Simulation summary

We ran rev-vdW-DF2 on GeH4(ads) on clean Cu(111) (molecular adsorption, coverage 1.14 nm⁻²) (remark: at best metastable, as a reacted form is lower in r2SCAN+rVV10) and found that its shortest bond from adsorbate H to surface Cu is 1.84 angstrom.